Computed values

- La3Rh3Sb4 in I-43d: r2SCAN total magnetic moment per atom 0.00 μB/atom
- Fe2AuAs in P2_1/m: r²SCAN+rVV10 (remark: the magnetic order is undecided) total magnetic moment per atom 1.38 μB/atom
- ZnV5(PO4)4 in C2/m: r²SCAN+U total magnetic moment per atom 0.00 μB/atom
- IrTaO5 in P2/m: r²SCAN+rVV10 (remark: the magnetic order is undecided) total magnetic moment per atom 0.04 μB/atom
- CaMgGe2 in Cmcm: r2SCAN total magnetic moment per atom 0.00 μB/atom
- Fe5Sn in Cmmm: r2SCAN total magnetic moment per atom 2.18 μB/atom
- WNiRu in Cmcm: r2SCAN total magnetic moment per atom 0.00 μB/atom
- Ba3MgTe4 in Pnma: r2SCAN total magnetic moment per atom 0.00 μB/atom
- In2Ta2O5 in Imm2: r2SCAN total magnetic moment per atom 0.00 μB/atom
- KAgCuF6 in C2/c: r²SCAN+rVV10 total magnetic moment per atom 0.00 μB/atom
- Cu3SF in P-1: r²SCAN+rVV10 (remark: the magnetic order is undecided) total magnetic moment per atom 0.08 μB/atom
- Fe3Ni3Sb4 in C2/m: r²SCAN+rVV10 (remark: the magnetic order is undecided) total magnetic moment per atom 0.77 μB/atom
- Li27Cr4N16 in I-43m: PBEsol total magnetic moment per atom 0.06 μB/atom
- ScZr2NbFe8 in P-4m2: r²SCAN+rVV10 total magnetic moment per atom 1.20 μB/atom
- LaGaTe3 in P-1: r²SCAN+rVV10 total magnetic moment per atom 0.00 μB/atom
- Mn13Si11N24 in P-4: r2SCAN total magnetic moment per atom 0.06 μB/atom